Simulation summary

* TiPtSi2 [Pmn21], (010) surface, 11.3 Å film: PBE mean distance to the closest neighbouring atom 2.514 Å, slab thickness between the outermost nuclei 9.982 Å, minimum atomic pair distance r_min 2.401 Å
* NiPdGe₂(100) slab [Pmn2₁, orthorhombic], film 7.0 angstroms in thickness: PBEsol mean distance to the closest neighbouring atom 2.364 Å, slab thickness between the outermost nuclei 5.239 Å, minimum atomic pair distance r_min 2.286 Å
* RuCoZnGe [F-43m], (110) surface, 4.1 Å film: PBEsol mean distance to the closest neighbouring atom 2.481 Å, slab thickness between the outermost nuclei 2.690 Å, minimum atomic pair distance r_min 2.443 Å
* gupeiite (triiron silicide), (110)-oriented surface, film 5.9 angstroms in thickness: PBEsol mean distance to the closest neighbouring atom 2.391 Å, slab thickness between the outermost nuclei 3.995 Å, minimum atomic pair distance r_min 2.377 Å
* half-Heusler ZrCoSb [F-43m], (110) surface, 10.8 Å film: r²SCAN mean distance to the closest neighbouring atom 2.535 Å, slab thickness between the outermost nuclei 8.878 Å, minimum atomic pair distance r_min 2.421 Å
* TiSi2-type titanium digermanide(001) slab, film 4.4 angstroms in thickness: PBE mean distance to the closest neighbouring atom 2.599 Å, slab thickness between the outermost nuclei 2.387 Å, minimum atomic pair distance r_min 2.599 Å
* antifluorite diiridium phosphide(111) slab, film 12.9 angstroms in thickness: PBE mean distance to the closest neighbouring atom 2.401 Å, slab thickness between the outermost nuclei 11.08 Å, minimum atomic pair distance r_min 2.387 Å
* MoTiN(110) slab [I4₁md, tetragonal], film 4.4 angstroms in thickness: PBEsol mean distance to the closest neighbouring atom 1.953 Å, slab thickness between the outermost nuclei 2.963 Å, minimum atomic pair distance r_min 1.882 Å
* Al₄NiPtCo₂(110) slab [P4/mmm, tetragonal], film 8.0 angstroms in thickness: PBEsol mean distance to the closest neighbouring atom 2.446 Å, slab thickness between the outermost nuclei 6.357 Å, minimum atomic pair distance r_min 2.361 Å
* ZrMoN2 [P-6m2], (11-20) surface, 4.4 Å film: PBEsol mean distance to the closest neighbouring atom 2.085 Å, slab thickness between the outermost nuclei 3.008 Å, minimum atomic pair distance r_min 2.006 Å
* CuCo(112̄0) slab [P6̄m2, hexagonal], film 3.7 angstroms in thickness: PBEsol mean distance to the closest neighbouring atom 2.313 Å, slab thickness between the outermost nuclei 2.427 Å, minimum atomic pair distance r_min 2.128 Å
* Sn₂CaMg₂S₅(100) slab [I4/mmm, tetragonal], film 4.0 angstroms in thickness: PBE mean distance to the closest neighbouring atom 2.551 Å, slab thickness between the outermost nuclei 2.968 Å, minimum atomic pair distance r_min 2.404 Å
* B11 AgTi(110) slab [P4/nmm, tetragonal], film 4.1 angstroms in thickness: PBEsol mean distance to the closest neighbouring atom 2.724 Å, slab thickness between the outermost nuclei 1.989 Å, minimum atomic pair distance r_min 2.664 Å
* WMoSi4 [P4/mmm], (110) surface, 9.0 Å film: LDA mean distance to the closest neighbouring atom 2.513 Å, slab thickness between the outermost nuclei 6.849 Å, minimum atomic pair distance r_min 2.484 Å
* L10 ZnPt(110) slab [P4/mmm, tetragonal], film 6.1 angstroms in thickness: PBE mean distance to the closest neighbouring atom 2.656 Å, slab thickness between the outermost nuclei 4.259 Å, minimum atomic pair distance r_min 2.612 Å
* Al₂FeMn(110) slab [P4/mmm, tetragonal], film 4.0 angstroms in thickness: PBEsol mean distance to the closest neighbouring atom 2.553 Å, slab thickness between the outermost nuclei 2.648 Å, minimum atomic pair distance r_min 2.548 Å